{"compound": "tetragonal ordered Sr0.5Ca0.5Te2", "space_group": "P4/nbm, tetragonal", "method": "r2SCAN+rVV10 shifted to the HSE06 gap", "static refractive index n(0)": 3.00, "electronic dielectric constant": 9.03, "n(589 nm)": 3.96, "Δn (long-wavelength limit)": 0.802, "optical birefringence at 589 nm": 1.595, "E_onset (direct absorption, α = 1/μm) [eV]": 1.93}
{"compound": "monoclinic KAuH", "space_group": "C2/m, monoclinic", "method": "r2SCAN shifted to the HSE06 gap", "static refractive index n(0)": 2.15, "electronic dielectric constant": 4.61, "n(589 nm)": 2.27, "Δn (long-wavelength limit)": 0.346, "optical birefringence at 589 nm": 0.439, "E_onset (direct absorption, α = 1/μm) [eV]": 1.66}
{"compound": "Ca4Bi6O13", "space_group": "Amm2", "method": "r2SCAN shifted to the HSE06 gap", "static refractive index n(0)": 2.22, "electronic dielectric constant": 4.92, "n(589 nm)": 2.32, "Δn (long-wavelength limit)": 0.124, "optical birefringence at 589 nm": 0.163, "ν_d": 14}
{"compound": "BaGa2GeO6", "space_group": "C2/c", "method": "r2SCAN shifted to the HSE06 gap", "static refractive index n(0)": 1.73, "electronic dielectric constant": 3.01, "n(589 nm)": 1.76, "Δn (long-wavelength limit)": 0.085, "optical birefringence at 589 nm": 0.090, "ν_d": 41}
{"compound": "FeSe2O5", "space_group": "Pbcn", "method": "r2SCAN+U shifted to the HSE06 gap", "static refractive index n(0)": 2.00, "electronic dielectric constant": 4.01, "n(589 nm)": 2.07, "Δn (long-wavelength limit)": 0.106, "optical birefringence at 589 nm": 0.117, "ν_d": 19}
{"compound": "monoclinic Bi(NO3)3", "space_group": "P21/c, monoclinic", "method": "r2SCAN shifted to the HSE06 gap with spin–orbit coupling", "static refractive index n(0)": 1.83, "electronic dielectric constant": 3.36, "n(589 nm)": 1.88, "Δn (long-wavelength limit)": 0.092, "optical birefringence at 589 nm": 0.096, "ν_d": 26}
{"compound": "C11H14ClNO", "space_group": "P-1", "method": "r2SCAN+rVV10 shifted to the HSE06 gap", "static refractive index n(0)": 1.73, "electronic dielectric constant": 3.00, "n(589 nm)": 1.77, "Δn (long-wavelength limit)": 0.314, "optical birefringence at 589 nm": 0.357, "ν_d": 26}
{"compound": "K3NiPd3O8", "space_group": "C2/m", "method": "r2SCAN+U shifted to the HSE06 gap", "static refractive index n(0)": 2.34, "electronic dielectric constant": 5.49, "n(589 nm)": 2.56, "Δn (long-wavelength limit)": 0.427, "optical birefringence at 589 nm": 0.634, "E_onset (direct absorption, α = 1/μm) [eV]": 2.30}
{"compound": "monoclinic OsBrCl6", "space_group": "C2/c, monoclinic", "method": "r2SCAN+rVV10 shifted to the HSE06 gap", "static refractive index n(0)": 2.29, "electronic dielectric constant": 5.23, "n(589 nm)": 2.93, "Δn (long-wavelength limit)": 0.617, "optical birefringence at 589 nm": 1.118, "E_onset (direct absorption, α = 1/μm) [eV]": 1.80}
{"compound": "monoclinic Ba2HOAt", "space_group": "C2/m, monoclinic", "method": "r2SCAN+rVV10 shifted to the HSE06 gap", "static refractive index n(0)": 2.00, "electronic dielectric constant": 3.99, "n(589 nm)": 2.06, "Δn (long-wavelength limit)": 0.036, "optical birefringence at 589 nm": 0.041, "ν_d": 21}
{"compound": "monoclinic Mg3IrH5", "space_group": "C2, monoclinic", "method": "r2SCAN shifted to the HSE06 gap", "static refractive index n(0)": 2.68, "electronic dielectric constant": 7.17, "n(589 nm)": 3.14, "Δn (long-wavelength limit)": 0.624, "optical birefringence at 589 nm": 1.142, "E_onset (direct absorption, α = 1/μm) [eV]": 1.80}
{"compound": "triclinic ordered Na1.5Li0.5MoO3", "space_group": "P-1, triclinic", "method": "r2SCAN+U shifted to the HSE06 gap", "static refractive index n(0)": 2.06, "electronic dielectric constant": 4.26, "n(589 nm)": 2.19, "Δn (long-wavelength limit)": 0.232, "optical birefringence at 589 nm": 0.396, "E_onset (direct absorption, α = 1/μm) [eV]": 2.16}